{"compound": "anatase polymorph of TiO₂ with 1 O-site vacancy and substitution of 2 Ti by Al per 8 formula units", "system": "lowest arrangement found, (101) film at 0% biaxial strain, space group P-1, the ideal anatase cell's axes, single domain at 0 K and fixed strain", "method": "LDA", "remark": "the same calculation in r2SCAN+rVV10 missed its lab check; the anatase cell is partly reconstructed; for one orientation of the dopants; its symmetry isn't settled", "mean static dielectric constant ε0": 18.7, "out-of-plane static dielectric constant": 16.1, "a-axis static dielectric constant": 16.8, "b-axis static dielectric constant": 20.7, "c-axis static dielectric constant": 18.4}
{"compound": "monoclinic (P21/c) ZrO2 with Ba on 3.12% of the cation sites and compensating vacancies on 1.56% of the O sites", "system": "clamped to the polar phase's (111) plane at +2% biaxial strain, in its own lowest orientation, one quasi-random Zr31BaO63 cell", "method": "r2SCAN+rVV10", "remark": "not checked against measurements", "mean strain-clamped static permittivity, electronic plus ionic": 21.4, "static κ normal to the film at fixed strain, with the long axis about 55° and the 2-fold axis about 55° off the film normal and the normal in the obtuse angle": 22.6, "average ion-clamped dielectric constant ε∞": 5.00, "lowest eigenvalue of the clamped static dielectric tensor": 18.3, "middle principal static relative permittivity at fixed strain": 22.6, "highest principal component of the static clamped-strain permittivity": 23.3}
{"compound": "yttrium and titanium co-doped monoclinic ZrO₂ (P21/c) on 6.25% and 3.12% of cation sites respectively, with 1.56% of O sites vacant for charge compensation", "system": "stress-free, one quasi-random Zr29Y2TiO63 cell", "method": "r2SCAN+rVV10", "mean strain-clamped static permittivity, electronic plus ionic": 19.7, "lowest eigenvalue of the clamped static dielectric tensor": 16.8, "middle principal static relative permittivity at fixed strain": 20.3, "highest principal component of the static clamped-strain permittivity": 22.0}
{"compound": "Nd-doped monoclinic HfO₂ (P21/c) with Nd on 6.25% of cation sites and charge-compensating vacancies on 1.56% of O sites", "system": "stress-free, one quasi-random Hf30Nd2O63 cell", "method": "HSE06", "mean strain-clamped static permittivity, electronic plus ionic": 17.4, "lowest eigenvalue of the clamped static dielectric tensor": 14.9, "middle principal static relative permittivity at fixed strain": 18.0, "highest principal component of the static clamped-strain permittivity": 19.4}
{"compound": "polar Pca2₁ ZrO₂ containing Cd on 6.25% of cation sites together with compensating O-site vacancies on 3.12% of O sites", "system": "stress-free, one quasi-random Zr30Cd2O62 cell", "method": "LDA", "mean strain-clamped static permittivity, electronic plus ionic": 24.4, "low-frequency dielectric constant along [100], the long axis, at constant strain": 21.3, "κ along b (static, fixed strain)": 25.3, "static dielectric constant along the polar c axis at fixed strain": 26.5}
{"compound": "tetragonal (P42/nmc) Hf0.5Zr0.5O2 with Bi on 18.8% of the cation sites and compensating vacancies on 4.69% of the O sites", "system": "stress-free, one quasi-random Hf13Zr13Bi6O61 cell", "method": "r2SCAN+rVV10", "remark": "this method missed its lab check; the tetragonal cell is distorted, and is tetragonal only on average", "mean strain-clamped static permittivity, electronic plus ionic": 37.5, "lowest eigenvalue of the clamped static dielectric tensor": 33.0, "middle principal static relative permittivity at fixed strain": 38.0, "highest principal component of the static clamped-strain permittivity": 41.6}
{"compound": "monoclinic (P21/c) Hf0.75Zr0.25O2 with uncompensated vacancies on 1.56% of the O sites", "system": "stress-free, one quasi-random Hf24Zr8O63 cell", "method": "LDA", "remark": "not checked against measurements", "mean strain-clamped static permittivity, electronic plus ionic": 18.0, "average ion-clamped dielectric constant ε∞": 5.26, "lowest eigenvalue of the clamped static dielectric tensor": 14.5, "middle principal static relative permittivity at fixed strain": 18.6, "highest principal component of the static clamped-strain permittivity": 20.8}
{"compound": "Cr-doped monoclinic ZrO₂ (P21/c) with Cr on 18.8% of cation sites and charge-compensating vacancies on 4.69% of O sites", "system": "stress-free, one quasi-random Zr26Cr6O61 cell", "method": "PBEsol", "remark": "the gap is narrow, which makes responses unsure", "mean strain-clamped static permittivity, electronic plus ionic": 20.8, "lowest eigenvalue of the clamped static dielectric tensor": 17.6, "middle principal static relative permittivity at fixed strain": 22.3, "highest principal component of the static clamped-strain permittivity": 22.5}